LaPtNi3Pd (space group Imma); r²SCAN; avg. distance from Ni to its 8 NNs: 2.593 Å
Pt3Cu2Al2 (space group R3m); r2SCAN+SOC (remark: doubtful: it includes the strain energy of another functional's geometry); ΔEf: -0.34 eV/atom
In3GaS4Te2 (space group Cm); HSE06; electronic density of states near the Fermi level (within about 0.4 eV): 0.024 states/eV per atom
SrLaAgIn (space group F-43m); r²SCAN; ΔEf: -0.42 eV/atom
Hg7Se2Te5 (space group P1), Sb_Hg (site 5 of 7), site fraction 1/14; optB88-vdW (remark: doubtful: it includes the strain energy of another functional's geometry); substitutional energy: 0.84 eV
In2Ga4P5As (space group P3m1), Cd_Ga (site 2 of 4), site fraction 1/16; r²SCAN; calculated widest DOS gap near the Fermi level EF: 1.049 eV; calculated gap between the highest occupied and lowest unoccupied levels: 0.000 eV
Fe2Nb2O7(010) (space group C2/m), d_slab = 4.0 Å; r²SCAN; electron affinity χ: 4.10 eV
Sc3Sn3Si2 (space group P-62m); OFR2; calculated band gap Eg: 0.00 eV
Cu3FeS4 (space group I-42m); PBEsol+DMFT; largest lasting magnetic moment of any d shell in the paramagnetic regime: 2.573 Bohr magnetons; largest instantaneous d-electron local moment: 2.900 Bohr magnetons
alpha-HfSb2(010), d_slab = 11.2 Å; r²SCAN; surface energy: 0.88 J/m²
MnRh2Al(110) (space group Fm-3m), d_slab = 6.3 Å; r²SCAN; electron work function: 4.59 eV
Mg14GaSn (space group Amm2), neutral Mg_i, simulation box of 32 atoms; r²SCAN; electronic density of states near the Fermi level (within about 0.4 eV): 0.372 states/eV per atom
Hf4MoPd (space group P4/mmm), Ta_Hf (next to 9 Hf, 1 Mo and 4 Pd), site fraction 1/16; r²SCAN; substitutional energy: 0.49 eV
UIrSi3 (space group I4mm); PET-OMat-S (machine-learned potential); mean atomic volume: 17.0 Å³ per atom
Cu2Sn3 (space group P63/mmc); HSE06; electronic density of states near the Fermi level (within about 0.2 eV): 0.333 states/eV per atom
RhPd5(010) (space group Cmmm), d_slab = 17.4 Å; HSE06 (remark: doubtful: it includes the strain energy of another functional's geometry); surface energy: 1.43 J/m²
Mn2RuAl5 (space group Imm2); PET-OMat-S (machine-learned potential); Hill-averaged shear modulus GH: 64.56 GPa; Young's modulus E in the Hill approximation: 166.6 GPa; highest Gamma-point phonon wavenumber of the calculated cell: 390.8 cm^-1; alloy formation enthalpy from the P4/mmm parent compounds Mn3Al5 and Ru3Al5: 11.38 meV atom⁻¹; Poisson's ratio (Hill): 0.290; polycrystalline P-wave velocity: 6.413 km/s
InGaSb2 (space group Pmc2_1); r²SCAN; mean atomic volume: 31.9 Å³ per atom
RbAgO2(100) (space group Cmcm), d_slab = 9.3 Å; r2SCAN+rVV10; VBM depth below vacuum: 3.85 eV
BaLaAl2O6 (space group Fm-3m), neutral V_O, simulation box of 40 atoms; HSE06; electronic density of states near the Fermi level (within about 0.4 eV): 0.417 states/eV per atom
Pb3SnSe2Te2(010) (space group Cm), d_slab = 11.0 Å; PET-OMat-S (machine-learned potential); surface energy: 0.31 J/m²
ScAsO3 (space group R3m); r²SCAN; single-crystal elastic constant C33: 95.92 GPa; single-crystal elastic constant C44: 24.45 GPa; Poisson's ratio (Hill): 0.342; polycrystalline P-wave velocity: 5.986 km/s; transverse wave speed cT in a polycrystalline solid: 2.930 km/s; Debye characteristic temperature from elastic data: 400.7 K
Ta2Nb7(010) (space group C2/m), d_slab = 7.0 Å; r²SCAN; calculated band gap Eg: 0.00 eV
TaPtCuZn (space group F-43m), Fe_Pt, site fraction 1/8; r²SCAN; substitutional energy: 2.04 eV
CoPt3(11-20) (space group R-3m), d_slab = 8.2 Å; optB88-vdW (remark: doubtful: it includes the strain energy of another functional's geometry); surface energy: 2.36 J/m²
SrZn3Ga9 (space group P-1), neutral H_i, simulation box of 26 atoms; HSE06; electronic density of states near the Fermi level (within about 0.4 eV): 0.280 states/eV per atom
Ca4Cu3Zn (space group Pmm2), neutral C_i, 32-site supercell, all Δμ = 0 relative to the elemental phases; MS0 (remark: doubtful: it includes the strain energy of another functional's geometry); energy of formation: 1.86 eV
La4Pt (space group I4/m), neutral C_i, simulation box of 25 atoms; r²SCAN; electronic density of states near the Fermi level (within about 0.4 eV): 1.173 states/eV per atom
Sr2CaAu (space group Pnma); optB86b-vdW; electronic density of states near the Fermi level (within about 0.4 eV): 0.935 states/eV per atom
InGa2Al3As6 (space group R3), P_As (site 2 of 4), site fraction 1/24; rev-vdW-DF2 (remark: doubtful: it includes the strain energy of another functional's geometry); substitutional energy: -0.24 eV
HfW2RuO8 (space group Cmm2), Cl substituting for O (site 1 of 4), 1 in 16; PBEsol+DMFT; largest lasting magnetic moment of any d shell in the paramagnetic regime: 0.256 Bohr magnetons; largest instantaneous d-electron local moment: 1.421 Bohr magnetons
scheelite-type LuVO4 (space group I41/a), Ir substituting for V, 1 in 4; BEEF-vdW; total spin moment ms of the cell: 1.999 Bohr magnetons; maximum site-projected spin moment: 1.068 Bohr magnetons